According to r²SCAN, barium calcium zinc nitride (BaCaZnN2) (I4mm, no. 107) (remark: doubtful) has a mean electron effective mass of 0.58 electron masses. According to PBEsol, an indium substitutional on magnesium (In_Mg) in CaMg2Au2 intermetallic (I4/mmm, no. 139) (1 out of 10) has a substitution energy of 0.15 eV. At the HSE06 level, a bismuth substitutional on cobalt (Bi_Co) in lithium cobalt tin sulfide (Li2CoSnS4) (Pc, no. 7) (1 out of 4) shows a lattice constant a of 6.524 Å, a lattice constant b of 6.898 Å, a lattice constant c of 10.34 Å, a mean distance from the doped site to its 4 nearest neighbours of 2.675 Å and a change in volume per atom of 3.865 %. According to HSE06, the (100) surface of BaAu2Ga2 (I4/mmm) (6.8 Å film) has a work function of 3.24 eV. According to HSE06, a neutral H interstitial in FeIr7 (Fm-3m) (32-atom cell) has a density of states within about 0.4 eV of the Fermi level of 0.562 states/eV per atom, a net spin moment of the cell of 0.027 μB and a largest spin moment on one atom of 3.731 μB. At the r²SCAN level, a zinc substitutional on aluminum (Zn_Al) (5-fold site) in Ti2CoCu3Al2 intermetallic (Pm, no. 6) (1 out of 8) shows a lattice constant a of 5.637 Å, a lattice constant b of 3.265 Å, a lattice constant c of 5.806 Å and a change in volume per atom of -0.173 %. According to LDA, a manganese substitutional on silicon (Mn_Si) (site 1 of 2) in palladium silicide (Pd2Si) (P-62m, no. 189) (16.7% Mn doping) has a density of states within about 0.4 eV of the Fermi level of 0.351 states/eV per atom, a spin polarisation near the Fermi level of 9.21 %, a net spin moment of the cell of 4.587 μB and a largest spin moment on one atom of 3.851 μB. According to PBEsol, MnFe2Co9 intermetallic (P4/mmm, no. 123) has a density of states within about 0.4 eV of the Fermi level of 1.288 states/eV per atom, a spin polarisation near the Fermi level of -27.62 %, a shear modulus (Hill average) of 110.0 GPa, a Young's modulus (Hill average) of 284.6 GPa, an elastic constant C11 of 432.9 GPa and an elastic constant C12 of 80.08 GPa. At the PBEsol+DMFT level, NiCu2Ru6 intermetallic (Immm, no. 71) shows a largest lasting moment of a d shell in the paramagnet of 0.147 μB, a largest instantaneous moment of a d shell of 1.589 μB and a mass enhancement of the quasiparticles of 1.274. At the HSE06 level, a (010)-oriented surface of barium molybdenum fluoride (BaMo2F8) (Immm, no. 71) (slab thickness = 8.3 Å) (remark: not the ground state) shows a mean distance to the nearest neighbour of 2.105 Å, a distance between the film's outermost nuclei of 6.745 Å and a shortest distance between two atoms of 1.999 Å. At the r²SCAN level, NiPd3Ti4 (Cm) (remark: doubtful: it includes the strain energy of another functional's geometry) shows an energy of mixing from NiTi and PdTi in the P21/m structure of 31.17 meV/atom. According to HSE06, a magnesium substitutional on palladium (Mg_Pd) in Pd3In7 intermetallic (Im-3m, no. 229) (1 out of 12) has a substitution energy of 1.96 eV. At the HSE06 level, the neutral platinum vacancy (V_Pt) (site 2 of 5) in Mg3Pt12Ag intermetallic (P4/mmm, no. 123) (supercell size: 32 atoms) shows a density of states within about 0.4 eV of the Fermi level of 0.596 states/eV per atom. According to DD-RSH-CAM, an indium substitutional on cadmium (In_Cd) in Cd2MnSbO6 (C2/m, no. 12) (1 out of 8) (remark: not the ground state; doubtful: the k-mesh, or the interpolation on it, may be too coarse) has a computed gap between filled and empty levels of 0.398 eV. At the MS-B86bl level, a (010)-oriented surface of Au3In2Sn intermetallic (P21/m, no. 11) (slab thickness = 7.7 Å) (remark: doubtful) shows a density of states within about 0.2 eV of the Fermi level of 0.397 states/eV per atom. According to PBEsol, the neutral sulfur vacancy (V_S) (site 3 of 5) in indium sulfide (In2S5) (Cc, no. 9) (In-rich environment, 28 atoms per supercell) has a formation energy of -0.05 eV.